First-principles data

Compound, Case, Method, Remark, Result
non-crystalline Ga-Zn oxide of metal composition Ga:Zn = 1:1, "O atom (bonded to 1 Ga and 3 Zn; 3.33 Å from the defect) at interstitial H (charge +1; as a hydroxyl; nearest metals Zn at 2.5 Å, Ga at 2.5 Å, Ga at 2.5 Å, Ga at 2.6 Å and Zn at 2.8 Å)", LAK on r2SCAN geometries, such values missed their lab check; a learned potential made the glass; includes a lasting rearrangement of the glass, ¹⁷O quadrupole coupling constant (C_Q) -3.12 MHz
non-crystalline Ga-Zn oxide of metal composition Ga:Zn = 1:2, "O atom (bonded to 1 Ga and 3 Zn; 2.43 Å from the defect) at an O vacancy holding one H (charge -1; as H on metal; the missing O was bonded to 1 Ga and 3 Zn; nearest metals Zn at 1.8 Å, Zn at 1.9 Å, Ga at 2.3 Å, Zn at 2.4 Å and Zn at 3.3 Å)", r2SCAN, "such values missed their lab check; a learned potential made the glass; metals trap two of the electrons, and in HSE06 such forms are almost never as stable as charge +1; includes a lasting rearrangement of the glass", ¹⁷O quadrupole coupling constant (C_Q) -2.93 MHz; quadrupolar asymmetry parameter ηQ 0.06
non-crystalline In-Zn oxide of metal composition In:Zn = 5:1, "O atom (bonded to 3 In and 1 Zn; to 3 In without the defect; 3.83 Å from the defect) at interstitial H (charge -1; as a hydroxyl; nearest metals In at 2.6 Å, In at 3.0 Å, In at 3.0 Å, In at 3.3 Å and In at 3.3 Å)", r2SCAN, "such values missed their lab check; a learned potential made the glass; the structure isn't a minimum in HSE06; it may ionize in a larger cell; metals trap two of the electrons, and in HSE06 such forms are almost never as stable as charge +1; includes a lasting rearrangement of the glass", ¹⁷O quadrupole coupling constant (C_Q) -2.28 MHz; quadrupolar asymmetry parameter ηQ 0.20
amorphous indium gallium zinc oxide with an atomic ratio of In:Ga:Zn = 1:4:1, "O atom (bonded to 2 In and 2 Ga; 3.84 Å from the defect) at interstitial H (charge +1; as a hydroxyl; nearest metals Ga at 2.3 Å, Zn at 2.3 Å, Ga at 2.4 Å, Ga at 2.5 Å and In at 2.8 Å)", HSE06 on r2SCAN geometries, such values missed their lab check; a learned potential made the glass, ¹⁷O quadrupole coupling constant (C_Q) 2.52 MHz
non-crystalline In-Ga oxide of metal composition In:Ga = 1:5, "O atom (bonded to 3 Ga at 1.86 to 2.03 Å), quenched, defect-free, sample ID 6", LAK on r2SCAN geometries, such values missed their lab check; a learned potential made the glass, ¹⁷O quadrupole coupling constant (C_Q) 3.91 MHz
non-crystalline Ga-Zn oxide of metal composition Ga:Zn = 5:1, "O atom (bonded to 1 Ga and 2 Zn; 3.55 Å from the defect) at an O vacancy (charge 0; the missing O was bonded to 3 Ga; nearest metals Ga at 1.5 Å, Ga at 1.6 Å, Ga at 2.3 Å, Ga at 3.4 Å and Ga at 3.4 Å)", HSE06 on r2SCAN geometries, such values missed their lab check; a learned potential made the glass, ¹⁷O quadrupole coupling constant (C_Q) 5.42 MHz
non-crystalline In-Ga oxide of metal composition In:Ga = 2:1, "O atom (bonded to 3 In; 3.90 Å from the defect) at an O vacancy (charge +2; the missing O was bonded to 2 In and 1 Ga; nearest metals Ga at 2.0 Å, In at 2.2 Å, In at 2.6 Å, In at 3.0 Å and Ga at 3.4 Å)", HSE06 on r2SCAN geometries, such values missed their lab check; a learned potential made the glass, ¹⁷O quadrupole coupling constant (C_Q) 4.49 MHz
amorphous indium gallium zinc oxide with an atomic ratio of In:Ga:Zn = 1:2:1, "O atom (bonded to 1 In and 2 Ga at 1.85 to 2.09 Å), quenched, defect-free, sample ID 8", LAK on r2SCAN geometries, such values missed their lab check; a learned potential made the glass, ¹⁷O quadrupole coupling constant (C_Q) 4.82 MHz